Task: estimate the rev-vdW-DF2 result for Nb substituting for Ta (next to 3 Ge, 5 Si, 2 Ta and 2 Ti) in Ta2Ti6Si5Ge3 (space group Pm) (1 in 4) (remark: doubtful: it includes the strain energy of another functional's geometry).
Answer: ΔE_sub -0.23 eV